First-principles data

Compound	Symmetry	System	Method	Electron effective mass [m_e]	measured
cubic perovskite CsHgF3	Pm-3m	at 5 GPa	WC	0.35	-
zinc-blende AsB	-	biaxially strained by +1% in the (001) plane	GFN1-xTB (tight binding)	0.36	-
ordered Mg0.5Zn0.5Se	R-3m	-	GLLB-SC	0.25	-
fluorite CdF2	-	-	LDA (VWN)	0.37	electron mass = 0.4 m_e